Computed values

Q: What does DFT (r2SCAN) give for hexagonal GaZn₅ (P6̄m2, no. 187)?
A: The DOS within ~0.2 eV of E_F is 0.202 states/eV per atom, the unscreened plasma energy averaged over polarisation directions is 8.315 eV, the in-plane Drude plasma frequency is 7.904 eV, the c-axis Drude plasma frequency is 9.082 eV, the bulk resistivity × MFP, directional mean is 10.36 10⁻¹⁶ Ω m² and the basal-plane resistivity scaling figure of merit (ρ_0λ) is 10.68 10⁻¹⁶ Ω m².

Q: What does WC give for tetragonal Y₄RuZn₃ (P4/mmm, no. 123)?
A: The DOS within ~0.2 eV of E_F is 0.856 states/eV per atom.